Computed values

We ran HSE06 ΔSCF on r2SCAN+rVV10 geometries on an F atom (bonded to Mo; accepting an H bond from O; one of 5 alike) of intact adsorbed MoF6 on hydroxylated α-Al2O3(0001) slab carrying 15.3 bridging OH groups per square nanometer of surface (adsorption density 0.73 nm⁻²) (remark: its lab check passed, but had no case like this; a bond of the surface opens; less sure, as electrons probably drifted into a level that the hole pulls down) and found that its F 1s binding energy (referenced to the vacuum level of the adsorbate-free surface, calibrated to one measured line) is 688.93 eV.